First-principles data

1. Cu₂MgGeTe₄ [No. 82], (211) surface: DFT (r2SCAN) surface energy 0.4 J m-2
2. delafossite LaCuO2 [R-3m], (01-12) surface: DFT (r2SCAN) surface energy 0.6 J m-2
3. Rh₂Pt₇ [No. 12], (100) surface: r2SCAN+rVV10 surface energy 2.5 J m-2
4. U₂RuC₂ [No. 139], (211) surface: DFT (r2SCAN) surface energy 1.9 J m-2
5. ordered Hf₀.₅Zr₀.₅TiSb [No. 107], (110) surface: DFT-PBEsol surface energy 1.6 J m-2
6. TcZnSn₄ [No. 140], (110) surface: DFT (r2SCAN) surface energy 0.9 J m-2
7. Ca₃SnF₂ [No. 62], (221) surface: DFT (r2SCAN) surface energy 0.7 J m-2
8. pseudobrookite-type Ga₂TiO₅, (011) surface: DFT (r2SCAN) (remark: may be polar) surface energy 1.4 J m-2
9. Ta4NiAl [P4/mcc], (211) surface, no spin: DFT (r2SCAN) surface energy 2.7 J m-2
10. yttrium indium oxide [No. 148], (01-12) surface: DFT (r2SCAN) surface energy 1.2 J m-2
11. NaSb [P21/c], (10-1) surface: DFT (r2SCAN) surface energy 0.2 J m-2
12. CuAu-I In₀.₅Al₀.₅As, (100) surface: DFT (r2SCAN) surface energy 0.7 J m-2
13. LaGa₂Al₂ [No. 139], (112) surface: DFT (r2SCAN) surface energy 0.8 J m-2
14. BeCdGe₂P₄ [No. 82], (100) surface: r2SCAN+rVV10 surface energy 0.9 J m-2
15. EuYSi₄N₇ [No. 186], (10-12) surface: DFT (r2SCAN) (remark: may be polar) surface energy 2.0 J m-2
16. La₂Pd₆H [No. 225], (111) surface: DFT (r2SCAN) surface energy 1.0 J m-2
17. Ba₂Ga₃Sn [No. 69], (110) surface: DFT (r2SCAN) surface energy 0.7 J m-2
18. pyrite-type lead dioxide [No. 205], (210) surface: DFT (r2SCAN) surface energy 0.9 J m-2
19. HfTaAs [Pnma], (101) surface: DFT (r2SCAN) surface energy 2.0 J m-2
20. Ca₃MgO [No. 221], (211) surface: DFT (r2SCAN) surface energy 0.7 J m-2
21. Sc2AgSi2 [P4/mbm], (211) surface: r2SCAN+rVV10 surface energy 1.6 J m-2
22. AuSe₄S₂Br₂ [No. 2], (111) surface: r2SCAN+rVV10 surface energy 0.2 J m-2
23. ScGaS₃ [No. 36], (010) surface: r2SCAN+rVV10 surface energy 0.1 J m-2
24. Sc₂GeTe₄ [No. 12], (100) surface: r2SCAN+rVV10 (remark: may be polar) surface energy 0.5 J m-2